At the AM05 level, ZrNiSi2 (space group Pmn21) shows a density of states within about 0.2 eV of the Fermi energy of 0.287 states/eV per atom.
According to PBEsol, HfMoN₂ (space group No. 123) has a density of states within about 0.2 eV of the Fermi energy of 0.620 states/eV per atom and a ⟨vF⟩ of 5.292 10⁵ m/s.
According to LDA, a 2D sheet of IrAsI (biaxial in-plane strain ε = -3%) has a density of states within about 0.2 eV of the Fermi energy of 0.857 states/eV per atom, an E_strained − E_unstrained of 21.64 meV per atom and an average in-plane stress (tensile positive) of -2.869 N/m.
According to rev-vdW-DF2, 1T-rhodium ditelluride has a density of states within about 0.2 eV of the Fermi energy of 0.553 states/eV per atom, a ⟨vF⟩ of 6.273 10⁵ m/s, a direction-averaged Drude plasma frequency of 5.328 eV, an in-plane Drude plasma frequency of 5.785 eV, a c-axis Drude plasma frequency of 4.270 eV and a (ρλ)_avg over directions of 12.50 10⁻¹⁶ Ω m².
According to PBEsol, PtNiAl₃ (space group No. 156) (external pressure of 16 GPa) has a density of states within about 0.2 eV of the Fermi energy of 0.195 states/eV per atom.
According to PBE, HfZrSiGe (space group No. 6) (same cell size and shape as HfTiSiGe) has a density of states within about 0.2 eV of the Fermi energy of 0.239 states/eV per atom.
At the revPBE level, Pd₃Cu₃Sb₂ (space group No. 25) shows a density of states within about 0.2 eV of the Fermi energy of 0.383 states/eV per atom.
At the PBE level, nickel (space group No. 225) shows a density of states within about 0.2 eV of the Fermi energy of 1.639 states/eV per atom, a ⟨vF⟩ of 2.874 10⁵ m/s, a spin polarization P close to the Fermi level of -78.74 % and a largest local spin magnetic moment μ_spin of 0.638 μB. Experiment gives Ni (Fm-3m) an ordered moment of 0.6 μB (fcc, for Ni, 0 K, neutron diffraction).
According to LDA, HfCoNiSi₂ (space group No. 119) (+0.75% biaxial strain parallel to (100)) has a density of states within about 0.2 eV of the Fermi energy of 0.753 states/eV per atom and a largest local spin magnetic moment μ_spin of 0.000 μB.
According to r2SCAN, L10 NiCu (remark: doubtful) has a density of states within about 0.2 eV of the Fermi energy of 1.017 states/eV per atom.
At the LDA level, Sn₂GeSi (space group No. 156) (uniaxial strain ∥ [0001]: +3%, transverse dimensions constant) shows a density of states within about 0.2 eV of the Fermi energy of 0.235 states/eV per atom and an axial stress under uniaxial loading (tensile positive) of 3.294 GPa.
According to LDA, KTiSe₂ (space group No. 160) has a density of states within about 0.2 eV of the Fermi energy of 0.573 states/eV per atom, a ⟨vF⟩ of 2.189 10⁵ m/s, a spin polarization P close to the Fermi level of 31.17 % and a largest local spin magnetic moment μ_spin of 0.738 μB.
According to LDA, AlCu (space group No. 2) ([001] axis strained uniaxially by -1%) has a density of states within about 0.2 eV of the Fermi energy of 0.212 states/eV per atom.
According to PBE, SrZrNi₄P₄ (space group No. 12) (external pressure of 6 GPa) has a density of states within about 0.2 eV of the Fermi energy of 0.316 states/eV per atom.
At the PBE level, Ta₅Nb (space group No. 10) shows a density of states within about 0.2 eV of the Fermi energy of 1.329 states/eV per atom.
According to r2SCAN+rVV10, TaSi3C3Sn (space group P3m1) has a density of states within about 0.2 eV of the Fermi energy of 0.479 states/eV per atom.